Simulation summary

A Ga atom (with a share of the trapped electrons; neighbours O at 1.86, 1.88 and 1.91 Å; nearest metal Ga at 2.38 Å; 1.92 Å from the defect) at an O vacancy holding one H (charge -1; as H on metal; the missing O was bonded to 3 Ga; nearest metals Ga at 1.4 Å, Ga at 1.9 Å, Ga at 2.0 Å, Ga at 3.2 Å and Ga at 3.5 Å) in In-Ga-O in the amorphous phase (In:Ga at. ratio 1:5) was studied in r2SCAN meta-GGA (remark: not checked against measurements; a learned potential made the glass; metals trap two of the electrons, and in HSE06 such forms are almost never as stable as charge +1; without the cell's charged background, about 0.2 eV higher per unit of positive charge; with the core hole its sign may differ), where its Ga 1s XPS binding energy shift (initial-state approximation) referenced to the mean of all Ga sites in the defect-free film equals -0.45 eV and its defect-induced initial-state shift in the Ga 1s binding energy of the same atom equals -0.49 eV.
Within r2SCAN meta-GGA, a Ga atom (bonded to 5 O; to 4 O without the defect; 3.34 Å from the defect) at an O vacancy (charge 0; the missing O was bonded to 1 In and 2 Ga; nearest metals In at 1.2 Å, Ga at 1.6 Å, Ga at 3.2 Å, Ga at 3.3 Å and Ga at 3.4 Å) in amorphous InGaZnO_x (In/Ga/Zn molar ratio 1/4/1) (remark: not checked against measurements; a learned potential made the glass; includes a lasting rearrangement of the glass; with the core hole its sign may differ) is found to have a Ga 1s XPS binding energy shift (initial-state approximation) referenced to the mean of all Ga sites in the defect-free film of 0.72 eV and a defect-induced initial-state shift in the Ga 1s binding energy of the same atom of 0.78 eV.
A Ga atom (with a share of the trapped electrons; neighbours O at 1.85, 1.86 and 2.00 Å; nearest metal In at 2.79 Å; 1.47 Å from the defect) at an O vacancy (charge 0; the missing O was bonded to 2 In and 1 Ga; nearest metals Ga at 1.5 Å, In at 1.8 Å, In at 2.3 Å, Ga at 3.4 Å and Ga at 3.4 Å) in amorphous In-Ga oxide (In:Ga = 1:2) was studied in r2SCAN meta-GGA (remark: not checked against measurements; a learned potential made the glass; with the core hole its sign may differ), where its Ga 1s XPS binding energy shift (initial-state approximation) referenced to the mean of all Ga sites in the defect-free film equals 0.16 eV and its defect-induced initial-state shift in the Ga 1s binding energy of the same atom equals 0.53 eV.
Within r2SCAN meta-GGA, a Ga atom (with a share of the trapped electrons; neighbours O at 1.88, 1.95 and 1.97 Å; nearest metal In at 2.64 Å; 4.63 Å from the defect) at interstitial H (charge -1; as a hydroxyl; nearest metals Zn at 2.6 Å, Zn at 2.6 Å, In at 2.6 Å, In at 2.6 Å and Ga at 2.7 Å) in amorphous InGaZnO_x (In/Ga/Zn molar ratio 5/1/3) (remark: not checked against measurements; a learned potential made the glass; metals trap two of the electrons, and in HSE06 such forms are almost never as stable as charge +1; includes a lasting rearrangement of the glass; without the cell's charged background, about 0.2 eV higher per unit of positive charge; with the core hole its sign may differ) is found to have a Ga 1s XPS binding energy shift (initial-state approximation) referenced to the mean of all Ga sites in the defect-free film of 0.58 eV and a defect-induced initial-state shift in the Ga 1s binding energy of the same atom of 0.10 eV.